Computed values

Cu (Fm3̄m), atomic F adsorbate on the (111)-oriented surface, (557) vicinal, no reconstruction, ⟨110⟩/{100} steps, terrace width 12.4 Å, F at step sites 7.6 Å apart along the edge, coordination: 1 Cu_edge; GGA-PBEsol (remark: not checked against measurements; on a coarse k-mesh; may be a saddle); relative energy ΔE with respect to the preferred site at the step: 0.58 eV